When the Co_4 cluster on α-cristobalite SiO2(101) (2.4 OSiMe3/nm², 2.4 OH/nm²) is calculated with r²SCAN+rVV10 (remark: this method missed its lab check; reactions weren't searched for, so a lower one may exist), the ΔE (surface-bond-breaking vs lowest-energy intact configuration) is -2.19 eV.
When a 4-atom Co cluster on bare Si(100), with buckled dimers (p(2×2)) is calculated with r²SCAN+rVV10 (remark: this method missed its lab check; reactions weren't searched for, so a lower one may exist), the ΔE (surface-bond-breaking vs lowest-energy intact configuration) is -0.13 eV.
We ran DFT-PBEsol on a 2-atom Re cluster on θ-TaN(0001) with a full layer of NH in the sites of the next N (remark: an idealized termination; the same calculation in r2SCAN+rVV10 missed its lab check; reactions weren't searched for, so a lower one may exist) and found that its ΔE (surface-bond-breaking vs lowest-energy intact configuration) is -3.61 eV.
When the Nb_3 cluster on a 1T-PtSe2 monolayer is calculated with r²SCAN+rVV10 (remark: this method missed its lab check; reactions weren't searched for, so a lower one may exist), the ΔE (surface-bond-breaking vs lowest-energy intact configuration) is -7.36 eV.
When the Al_4 cluster on a 1T-SnS2 monolayer is calculated with r²SCAN+rVV10 (remark: this method missed its lab check; reactions weren't searched for, so a lower one may exist), the ΔE (surface-bond-breaking vs lowest-energy intact configuration) is -5.27 eV.
We ran DFT-PBEsol on a 4-atom Mn cluster on Ti(0001) (remark: the slab's magnetism may be an artefact; the same calculation in r2SCAN+rVV10 missed its lab check; reactions weren't searched for, so a lower one may exist) and found that its ΔE (surface-bond-breaking vs lowest-energy intact configuration) is -0.50 eV.
We ran r²SCAN+rVV10 on Ni_3 on TiN(111):F, with F in all sites of the next N layer (remark: an idealized termination; this method missed its lab check; reactions weren't searched for, so a lower one may exist) and found that its ΔE (surface-bond-breaking vs lowest-energy intact configuration) is -2.80 eV.